Computed values

compound & space group & case & method & remark & result & measured \\
\hline
AsIn$_5$P$_4$ & R3m & (11$\bar{2}$0) face, 8.5-Å-thick slab & PET-OMat-S (machine-learned potential) & - & surface energy 0.53 J/m² & - \\
N$_2$NbTa & Pmc2$_1$ & substitutional Ti impurity at the Ta site (Ti$_{Ta}$), doped with 25% titanium & PBE & - & density of states within about 0.4 eV of the Fermi level 0.394 states/eV per atom & - \\
AlInN2 & R3m & - & PBEsol & doubtful & mean electronic relative permittivity 6.511; long-wavelength refractive index (mean over directions) 2.552 & - \\
TaC & F-43m & (110) surface, 8.5 Å film & revPBE & - & density of states within about 0.2 eV of the Fermi level 0.310 states/eV per atom & - \\
Te8Se & C2 & (100) surface, 11.1 Å film & HSE06@PBE & - & electron affinity 3.99 eV & - \\
Ba$_2$H$_6$Pt & Cmce & (110) face, 5.4-Å-thick slab & AM05 & - & electron affinity 1.24 eV & - \\
MoSSe & P-6m2 & neutral Mo-on-S antisite, under +2% of biaxial strain in the (0001) plane, 24-atom cell & PBE+D2 & - & net spin moment of the cell 2 μB; largest spin moment on one atom 1.563 μB & - \\
SnSi3C4 & P-43m & - & LDA & - & electron effective mass 0.58 electron masses & - \\
rock-salt terbium monoselenide & - & - & PBEsol & - & mean Fermi velocity 0.733 10⁵ m/s; spin polarisation near the Fermi level -91.74 %; largest spin moment on one atom 5.544 μB & ordered moment 7.5 μB (for Tb, 4.2 K) \\
HfO$_8$TiZr$_2$ & P$\bar{4}$2m & - & PBE & - & lattice constant a 5.101 Å; lattice constant c 5.089 Å & - \\
Cd$_2$MgTe$_3$ & P3m1 & (11$\bar{2}$0) face, 9.3-Å-thick slab & PBE & - & surface energy 0.24 J/m² & - \\
BaGeIn$_2$Si & I4mm & neutral Ba-on-In antisite (Ba$_{In}$), 25 atoms/cell & PBEsol & - & mean outward shift of the defect site's first shell of neighbours 0.130 Å; largest shift of a host atom 0.220 Å & - \\